Calculated properties

Crystal; System; Functional; Remark; Result
gas-phase protolysis TiCp(OH)2Cl + H2O → TiCp(OH)3 + HCl; -; CCSD(T)//ωB97X-D3(BJ); "the same calculation in ωB97M-V missed its lab check on activation energies; the saddle lies below the separated products; its basis overbinds saddles with such heavy atoms, so the barrier is probably too low"; activation enthalpy at 298 K (from separated reactants, singlet path) 25.4 kJ/mol
gas-phase addition MoO2Cl2 + SiH3N(CH3)2 → MoO(N(CH3)2)(SiH3O)Cl2; -; PBE0-D3(BJ)//ωB97X-D3(BJ); not checked against measurements; activation enthalpy at 298 K (from separated reactants, singlet path) 6.1 kJ/mol
gas-phase ligand exchange between GeH₄ and AlI₃ to form GeH₃I and AlHI₂; -; PBE0-D3(BJ)//ωB97X-D3(BJ); not checked against measurements; activation enthalpy at 298 K (from separated reactants, singlet path) 70.5 kJ/mol
the gas-phase oxygen transfer Rh(acac) + N2O → RhO(acac) + N2; acac: acetylacetonate; PBE0-D3(BJ)//ωB97X-D3(BJ); "the same calculation in ωB97M-V missed its lab check on activation energies; a ground state's spin is unsure; a lower saddle may exist; a far lower saddle may exist"; activation enthalpy at 298 K (from separated reactants, triplet path) 0.3 kJ/mol
gas-phase ligand exchange between SiH₃N(CH₃)₂ and SiF₄ to form SiH₂FN(CH₃)₂ and SiHF₃; -; CCSD(T)//ωB97X-D3(BJ); not checked against measurements; activation enthalpy at 298 K (from separated reactants, singlet path) 143.8 kJ/mol
the gas-phase protolysis Ti(CH3CH(CH3)O)4 + N2H4 → Ti(CH3CH(CH3)O)3(NH2NH) + CH3CH(CH3)OH; -; PBE0-D3(BJ)//ωB97X-D3(BJ); "the same calculation in ωB97M-V missed its lab check on activation energies; the saddle lies below the separated products"; activation enthalpy at 298 K (from separated reactants, singlet path) 28.2 kJ/mol
the gas-phase ligand exchange ScBr3 + SiCl(CH3)3 → ScBr2Cl + SiBr(CH3)3; -; r²SCAN-D4//ωB97X-D3(BJ); "not checked against measurements; the saddle lies below the separated products"; activation enthalpy at 298 K (from separated reactants, singlet path) -1.0 kJ/mol
the gas-phase ligand exchange Ir(hfac)(CO)2 + SiH3N(CH3)2 → Ir(N(CH3)2)(CO)2 + SiH3OC(CF3)(CHC(CF3)(O)); hfac: hexafluoroacetylacetonate; PBE0-D3(BJ)//ωB97X-D3(BJ); "not checked against measurements; the saddle lies below the separated products; a far lower saddle may exist"; activation enthalpy at 298 K (from separated reactants, singlet path) 44.9 kJ/mol
gas-phase reaction Mo(MeCp)(CO)(NO) + SiH3NHSiH3 → MoH(N(SiH3)2)(MeCp)(CO)(NO); "second reactant: a molecular model of an imide bridge; surface modeled: silicon nitride"; r²SCAN-D4//ωB97X-D3(BJ); not checked against measurements; activation enthalpy at 298 K (from separated reactants, singlet path) -44.2 kJ/mol
reaction of Mo(OH)₂F₄ with H₂O to form Mo(OH)₃F₃ and HF in the gas phase; -; CCSD(T)//ωB97X-D3(BJ); "the same calculation in ωB97M-V missed its lab check on activation energies; its basis overbinds saddles with such heavy atoms, so the barrier is probably too low"; activation enthalpy at 298 K (from separated reactants, singlet path) 36.7 kJ/mol
gas-phase ligand exchange between Ga(CH₃)₃ and SiF₄ to form Ga(CH₃)₂F and SiF₃CH₃; -; ωB97M-V//ωB97X-D3(BJ); not checked against measurements; activation enthalpy at 298 K (from separated reactants, singlet path) 65.1 kJ/mol
reaction of Ga(CH₃)(NH₂)₂ with NH₃ to form Ga(NH₂)₃ and CH₄ in the gas phase; -; r²SCAN-D4//ωB97X-D3(BJ); the same calculation in ωB97M-V missed its lab check on activation energies; activation enthalpy at 298 K (from separated reactants, singlet path) 89.4 kJ/mol
gas-phase oxygen transfer Rh(acac)(cod) + N2O → RhO(acac)(cod) + N2; acac: acetylacetonate, cod: 1,5-cyclooctadiene; PW6B95-D3(BJ)//ωB97X-D3(BJ); "the same calculation in ωB97M-V missed its lab check on activation energies; a far lower saddle may exist"; activation enthalpy at 298 K (from separated reactants, triplet path) 180.1 kJ/mol
gas-phase oxidative addition Pt(CH3)2(cod) + HBr → PtH(CH3)2(cod)Br; cod: 1,5-cyclooctadiene; PW6B95-D3(BJ)//ωB97X-D3(BJ); the same calculation in ωB97M-V missed its lab check on activation energies; activation enthalpy at 298 K (from separated reactants, singlet path) 67.8 kJ/mol
gas-phase ligand exchange between SiH₂ClCH₃ and Al(CH₃)₃ to form SiH₂(CH₃)₂ and Al(CH₃)₂Cl; -; r²SCAN-D4//ωB97X-D3(BJ); not checked against measurements; activation enthalpy at 298 K (from separated reactants, singlet path) 65.3 kJ/mol
reaction of Ru(OH)Cl₃ with H₂O to form Ru(OH)₂Cl₂ and HCl in the gas phase; -; PW6B95-D3(BJ)//ωB97X-D3(BJ); "the same calculation in ωB97M-V missed its lab check on activation energies; the saddle lies below the separated products"; activation enthalpy at 298 K (from separated reactants, singlet path) 6.9 kJ/mol
bimolecular gas-phase abstraction step GeH₃ + HfCl₄ → GeH₃Cl + HfCl₃; -; PW6B95-D3(BJ)//ωB97X-D3(BJ); "the same calculation in ωB97M-V missed its lab check on activation energies; the saddle lies below the separated products; a lower saddle may exist; strong spin-orbit coupling is left out"; activation enthalpy at 298 K (from separated reactants, doublet path) 64.0 kJ/mol
gas-phase ligand exchange between Si(CH₃)₃(OCH₃) and Al(CH₃)₃ to form Si(CH₃)₄ and Al(CH₃O)(CH₃)₂; -; PW6B95-D3(BJ)//ωB97X-D3(BJ); not checked against measurements; activation enthalpy at 298 K (from separated reactants, singlet path) 41.1 kJ/mol
protonolysis channel of the gas-phase WBr₅ + (CH₃)₃CNH₂ reaction leading to W((CH₃)₃CNH)Br₄ + HBr; -; r²SCAN-D4//ωB97X-D3(BJ); "the same calculation in ωB97M-V missed its lab check on activation energies; strong spin-orbit coupling is left out"; activation enthalpy at 298 K (from separated reactants, doublet path) 16.2 kJ/mol
reaction of RuClF₄ with HCl to form RuCl₂F₃ and HF in the gas phase; -; PW6B95-D3(BJ)//ωB97X-D3(BJ); the same calculation in ωB97M-V missed its lab check on activation energies; activation enthalpy at 298 K (from separated reactants, quartet path) -32.4 kJ/mol
reaction of WCl₅I with HI to form WCl₄I₂ and HCl in the gas phase; -; r²SCAN-D4//ωB97X-D3(BJ); the same calculation in ωB97M-V missed its lab check on activation energies; activation enthalpy at 298 K (from separated reactants, singlet path) 121.6 kJ/mol
gas-phase reaction MoO2(acac)2 + SiH3NHSiH3 → MoO2(N(SiH3)2)(acac) + Hacac; "second reactant: a molecular model of an imide bridge; surface modeled: silicon nitride; Hacac: acetylacetone (enol), acac: acetylacetonate"; PBE0-D3(BJ)//ωB97X-D3(BJ) (ωB97X-V for some structures); "not checked against measurements; the saddle lies below the separated products"; activation enthalpy at 298 K (from separated reactants, singlet path) 11.2 kJ/mol
reaction of SiF₂(NH₂)₂ with NH₃ to form SiF(NH₂)₃ and HF in the gas phase; -; ωB97M-V//ωB97X-D3(BJ); "this method missed its lab check on activation energies; the saddle lies below the separated products"; activation enthalpy at 298 K (from separated reactants, singlet path) 76.6 kJ/mol
the gas-phase protolysis SnCl2 + CH3SH → Sn(CH3S)Cl + HCl; -; r²SCAN-D4//ωB97X-D3(BJ); "the same calculation in ωB97M-V missed its lab check on activation energies; the saddle lies below the separated products"; activation enthalpy at 298 K (from separated reactants, singlet path) -5.7 kJ/mol
reaction of BCl₃ with CH₃CH₂OH to form BCl₂OCH₂CH₃ and HCl in the gas phase; -; CCSD(T)//ωB97X-D3(BJ); the same calculation in ωB97M-V missed its lab check on activation energies; activation enthalpy at 298 K (from separated reactants, singlet path) 21.0 kJ/mol
the gas-phase oxidative addition IrH(PF3)3 + HCl → IrH2Cl(PF3)3; -; PBE0-D3(BJ)//ωB97X-D3(BJ); the same calculation in ωB97M-V missed its lab check on activation energies; activation enthalpy at 298 K (from separated reactants, singlet path) -9.3 kJ/mol
gas-phase abstraction Cu(P(CH3)3)(acac) + H → Cu(CH3C(O)CHC(CH2)O)(P(CH3)3) + H2; acac: acetylacetonate; ωB97M-V//ωB97X-D3(BJ); this method missed its lab check on activation energies; activation enthalpy at 298 K (from separated reactants, doublet path) 28.4 kJ/mol
gas-phase ligand exchange between TaHCl₄ and SiH₄ to form TaH₂Cl₃ and SiH₃Cl; -; PBE0-D3(BJ)//ωB97X-D3(BJ); not checked against measurements; activation enthalpy at 298 K (from separated reactants, singlet path) 79.7 kJ/mol
gas-phase protolysis MoCp2Cl2 + CH3OH → Mo(CH3O)Cp2Cl + HCl; -; ωB97M-V//ωB97X-D3(BJ); this method missed its lab check on activation energies; activation enthalpy at 298 K (from separated reactants, singlet path) 91.3 kJ/mol
the gas-phase protolysis Nb((CH3)3CN)(N(CH3)2)3 + CH3OH → Nb((CH3)3CN)(N(CH3)2)2(CH3O) + HN(CH3)2; -; PBE0-D3(BJ)//ωB97X-D3(BJ); the same calculation in ωB97M-V missed its lab check on activation energies; activation enthalpy at 298 K (from separated reactants, singlet path) -27.3 kJ/mol
gas-phase ligand exchange between In(C₂H₅)F₂ and Zn(C₂H₅)₂ to form In(C₂H₅)₂F and Zn(C₂H₅)F; -; ωB97M-V//ωB97X-D3(BJ); "not checked against measurements; the saddle lies below the separated products"; activation enthalpy at 298 K (from separated reactants, singlet path) -54.0 kJ/mol
gas-phase ligand exchange between TiH₃F and SiH₄ to form TiH₄ and SiH₃F; -; ωB97M-V//ωB97X-D3(BJ); "not checked against measurements; the saddle lies below the separated products"; activation enthalpy at 298 K (from separated reactants, singlet path) 94.5 kJ/mol